Computed values

When alpha-arsenic is calculated with r²SCAN+D3(BJ), the calculated density is 5.763 g/cm³, the ⟨d$_{NN}$⟩ is 2.515 angstrom, the cell length a is 3.758 angstrom, the c-axis lattice parameter is 10.59 angstrom and the shortest interatomic distance involving As is 2.515 angstrom. Experimentally, it has a density of 5.73 g/cm³ (grey, trigonal, 298 K) and a = 3.76, c = 10.555 Å (arsenic structure, 299 K, X-ray diffraction).
When O6 Pb2 Sn1 Zr1 (P4mm) is calculated with PBEsol, the calculated density is 8.519 g/cm³, the ⟨d$_{NN}$⟩ is 2.135 angstrom, the cell length a is 5.791 angstrom, the c-axis lattice parameter is 4.187 angstrom and the average of the 5 shortest interatomic distances from the Sn site is 2.043 angstrom.
We ran rev-vdW-DF2 on C1 Ge4 Si4 Zr1 (R3m) and found that its calculated density is 4.280 g/cm³, its ⟨d$_{NN}$⟩ is 2.269 angstrom, its cell length a is 3.734 angstrom, its c-axis lattice parameter is 48.77 angstrom and its mean first-shell distance at the Zr site is 2.076 angstrom.
We ran PBEsol on Hf1 Se4 Zr1 (P4/mmm) and found that its calculated density is 7.112 g/cm³, its ⟨d$_{NN}$⟩ is 2.806 angstrom, its cell length a is 4.589 angstrom, its c-axis lattice parameter is 6.492 angstrom and its average of the 8 shortest interatomic distances from the Hf site is 2.803 angstrom.
When SnGePb14 (P-42m) is calculated with PBE, the calculated density is 7.620 g/cm³, the ⟨d$_{NN}$⟩ is 2.964 angstrom, the cell length a is 6.948 angstrom, the c-axis lattice parameter is 13.96 angstrom and the average of the 4 shortest interatomic distances from the Pb site is 3.029 angstrom.
When Li2 Pt1 Sb1 (F-43m) is calculated with PBE, the calculated density is 8.537 g/cm³, the ⟨d$_{NN}$⟩ is 2.754 angstrom, the cell length a is 6.361 angstrom and the average of the 8 shortest interatomic distances from the Sb site is 2.754 angstrom.
We ran PBEsol on C3 Ge1 Pb3 Sn1 (Pm) and found that its calculated density is 8.456 g/cm³, its ⟨d$_{NN}$⟩ is 2.308 angstrom, its cell length a is 6.829 angstrom, its unit cell dimension b is 3.771 angstrom, its c-axis lattice parameter is 6.863 angstrom and its β angle of the conventional unit cell is 109.4 degrees.
When O2 Pt1 S2 Sr2 (Imm2) is calculated with PBE, the calculated density is 5.764 g/cm³, the ⟨d$_{NN}$⟩ is 2.283 angstrom, the cell length a is 4.126 angstrom, the unit cell dimension b is 4.600 angstrom, the c-axis lattice parameter is 14.16 angstrom and the average of the 3 shortest interatomic distances from the Pt site is 2.085 angstrom.
When Hf1 O4 Zr1 (I-4m2) is calculated with PBEsol, the calculated density is 6.571 g/cm³, the ⟨d$_{NN}$⟩ is 2.061 angstrom, the cell length a is 3.993 angstrom, the c-axis lattice parameter is 10.58 angstrom and the average of the 6 shortest interatomic distances from the Hf site is 2.079 angstrom.
We ran PBE on Cu1 Mg2 O4 Zn1 (Amm2) and found that its calculated density is 3.942 g/cm³, its ⟨d$_{NN}$⟩ is 1.958 angstrom, its cell length a is 3.302 angstrom, its unit cell dimension b is 7.879 angstrom, its c-axis lattice parameter is 7.822 angstrom and its average of the 4 shortest interatomic distances from the Cu site is 2.005 angstrom.
When Ge1 Ti1 (P6$_3$/mmc) is calculated with PBE, the calculated density is 5.541 g/cm³, the ⟨d$_{NN}$⟩ is 2.629 angstrom, the cell length a is 3.590 angstrom, the c-axis lattice parameter is 6.469 angstrom and the average of the 6 shortest interatomic distances from the Ti site is 2.629 angstrom. When Ge1 Ti1 (orthorhombic, Pmm2) is measured, the density is 5.86 g/cm³.
We ran PBEsol on Fe3S4 (Fd-3m) and found that its calculated density is 4.898 g/cm³, its ⟨d$_{NN}$⟩ is 2.145 angstrom, its cell length a is 9.292 angstrom and its average of the 4 shortest interatomic distances from the S site is 2.231 angstrom. When Fe3S4 (greigite, Fd-3m) is measured, the density is 4.079 g/cm³ (calculated from X-ray cell).